Calculated properties

We ran optPBE-vdW on monoclinic Au4Ag2Li2Cd (C2/m, monoclinic) and found that its density of states within about 0.4 eV of the Fermi level is 0.264 states/eV per atom.
When W substituting for Ti in Ti2VAu (P42/mmc) (1 in 16) is calculated with HSE06, the density of states within about 0.4 eV of the Fermi level is 0.704 states/eV per atom.
When orthorhombic Nb4Mo3Ru (Pmmm, orthorhombic) is calculated with BLYP, the density of states within about 0.4 eV of the Fermi level is 0.625 states/eV per atom.
We ran PBEsol on Ni_Zn (site 1 of 3) in rhombohedral ordered Mg1.5Zn1.5La (R3m, rhombohedral) (1 in 12) and found that its density of states within about 0.4 eV of the Fermi level is 0.483 states/eV per atom.
When a neutral Hf vacancy (site 2 of 2) in Hf2Nb2TiC5 (R3m) (40-atom cell) is calculated with rev-vdW-DF2, the density of states within about 0.4 eV of the Fermi level is 0.248 states/eV per atom.
When Pd_Pt (next to 10 Pt and 2 Ru) in tetragonal RuPt8 (I4/mmm, tetragonal) (1 in 24) is calculated with r2SCAN, the density of states within about 0.4 eV of the Fermi level is 1.467 states/eV per atom.
We ran r2SCAN on neutral Rh_i in trigonal Zr6RhSb2 (P31m, trigonal) (27-atom cell) and found that its density of states within about 0.4 eV of the Fermi level is 0.703 states/eV per atom.
When Ge_Al in rhombohedral Hf2RhAl3 (R-3m, rhombohedral) (16.7% Ge) is calculated with PBEsol, the density of states within about 0.4 eV of the Fermi level is 0.745 states/eV per atom.
When tetragonal PdCuIn4 (I422, tetragonal) is calculated with AM05, the density of states within about 0.4 eV of the Fermi level is 0.388 states/eV per atom.
When a neutral Pd vacancy in TiPdNiSn (F-43m) (32-atom cell) is calculated with HSE06, the density of states within about 0.4 eV of the Fermi level is 0.414 states/eV per atom.
When Co_Cu in monoclinic MgPd2Cu (C2/m, monoclinic) (1 in 8) is calculated with r2SCAN (remark: doubtful: it relaxed to a cell whose proportions differ from the given one's by over 8%), the density of states within about 0.4 eV of the Fermi level is 0.240 states/eV per atom, the spin polarisation near the Fermi level is -4.08 %, the net spin moment of the cell is 2.283 μB and the largest spin moment on one atom is 2.139 μB.
When Mo_Si in tetragonal dizirconium silicide (I4/mcm, tetragonal) (1 in 8) is calculated with HSE06, the density of states within about 0.4 eV of the Fermi level is 0.553 states/eV per atom.
When neutral Pd_Au in tetragonal La5Pd2Au (I4/mcm, tetragonal) (32-atom cell) is calculated with mBEEF, the density of states within about 0.4 eV of the Fermi level is 1.063 states/eV per atom.
When the (11-20) surface of ScTe (P63/mmc) (10.2 Å film) is calculated with LDA, the density of states within about 0.4 eV of the Fermi level is 0.887 states/eV per atom.
When Se_O in tetragonal silver(II) sulfate (I-4, tetragonal) (1 in 16) is calculated with LDA, the density of states within about 0.4 eV of the Fermi level is 0.332 states/eV per atom.
We ran r²SCAN+rVV10 on hexagonal HfRu6Zn (P-6m2, hexagonal) and found that its density of states within about 0.4 eV of the Fermi level is 1.069 states/eV per atom.
We ran LDA on neutral v_Ba in tetragonal Ba2IrAgC (P4/mmm, tetragonal) (30-atom cell) and found that its density of states within about 0.4 eV of the Fermi level is 0.392 states/eV per atom.
We ran rev-vdW-DF2 on neutral Pd_Ta in tetragonal TaPd9Ga2 (P4/mmm, tetragonal) (48-atom cell) (remark: doubtful: the cells may differ in a second way, such as a distortion that only some of them made, so their differences needn't come from the stated change) and found that its density of states within about 0.4 eV of the Fermi level is 0.641 states/eV per atom.
We ran HSE06 on Zr_Ta (10-fold site) in monoclinic Ta2RuSi2 (C2/m, monoclinic) (1 in 12) and found that its density of states within about 0.4 eV of the Fermi level is 0.348 states/eV per atom.
When monoclinic Ca2V3O8 (C2/m, monoclinic) is calculated with PBEsol, the density of states within about 0.4 eV of the Fermi level is 0.395 states/eV per atom, the spin polarisation near the Fermi level is 48.02 % and the largest spin moment on one atom is 0.674 μB.
We ran r²SCAN+D3(BJ) on monoclinic Zn2SnPbAs2Sb2 (C2, monoclinic) and found that its density of states within about 0.4 eV of the Fermi level is 0.103 states/eV per atom.
We ran r2SCAN on neutral Si_Ni in tetragonal IrNiSi (P4/nmm, tetragonal) (24-atom cell) and found that its density of states within about 0.4 eV of the Fermi level is 0.573 states/eV per atom.
We ran PBEsol on Mg_Zn in tetragonal Mn2RuZnN (P4/mmm, tetragonal) (1 in 8) and found that its density of states within about 0.4 eV of the Fermi level is 0.676 states/eV per atom, its net spin moment of the cell is 0.000 μB and its largest spin moment on one atom is 2.062 μB.
When Mg5MnPt6 (Immm) is calculated with r2SCAN, the density of states within about 0.4 eV of the Fermi level is 0.228 states/eV per atom, the spin polarisation near the Fermi level is -4.03 % and the largest spin moment on one atom is 4.208 μB.